Pt on Ti's site in tetragonal SrTiO3 in I4/mcm (charge -1, spin 1/2, about C1 symmetry, nucleus: Ti with 6 O at 1.79 to 2.03 Å, 3.93 Å from the atom with the most spin) was studied in HSE (remark: not checked against measurements; some of the distortion may be the host's own), where its quadrupole coupling eQVzz/h of ⁴⁷Ti equals -26.9 MHz and its field-gradient asymmetry η equals 0.13.